According to r²SCAN, a Zn atom (bonded to 4 O; 2.91 Å from the defect) (the higher in shift of 2 such) at an O vacancy holding one H (charge -1; as H on metal; the missing O was bonded to 2 In and 1 Zn; nearest metals Zn at 1.4 Å, Ga at 1.5 Å, In at 2.4 Å, Zn at 2.9 Å and Zn at 3.5 Å) in a-InGaZnO4 cooled at a rate of 3 × 10¹² K/s (remark: not checked against measurements; a learned potential made the glass; metals trap two of the electrons, and in HSE06 such forms are almost never as stable as charge +1; without the cell's charged background, about 0.2 eV higher per unit of positive charge; with the core hole its sign may differ) has an initial-state Zn 1s core-level shift (CLS) from the mean Zn binding energy in the defect-free film of 0.40 eV and a Zn 1s binding energy shift in the initial-state approximation, relative to the same atom without the defect of 0.26 eV.